| Formula | Symmetry | Theory | Remark | Alloy formation enthalpy from the C2/m parent compounds In2Si2O7 and In2Ge2O7 [meV atom⁻¹] |
|---|---|---|---|---|
| GeIn2O7Si | Cm | DFT (PBE) | doubtful: it includes the strain energy of another functional's geometry | 4.340 |